DFT results

the reaction Mo((CH3)3CN)2(N(CH3)2)2* + O* → Mo((CH3)3CN)2(CH3NCH2)(N(CH3)2)* + OH* on Mo(110) precovered with 9.1 O per nm², 1.75 nm² cell; harmonic transition-state theory on rev-vdW-DF2 (remark: this method missed its lab check on clean surfaces' barriers; the layer rearranges into a higher form than its reference, and a lower one may exist; may be too fast, as any rise to the separated fragments isn't counted); log10 of the forward rate constant in s⁻¹ at 200 °C, per site at unit coverages: -0.4; log10 of the forward rate constant in s⁻¹ at 300 °C, per site at unit coverages: 1.9; log10 of the forward rate constant in s⁻¹ at 400 °C, per site at unit coverages: 3.5
bond scission of adsorbed CHCCC that gives CCCC* and H* on ruthenium (10-15); harmonic transition-state theory on RPBE//rev-vdW-DF2; decadic logarithm of the forward rate coefficient in s⁻¹ at 200 °C: 5.7; decadic logarithm of the forward rate coefficient in s⁻¹ at 300 °C: 7.0; decadic logarithm of the forward rate coefficient in s⁻¹ at 400 °C: 7.8; base-10 logarithm of the per-site reverse rate constant in s⁻¹ at 300 °C and unit coverages: 6.2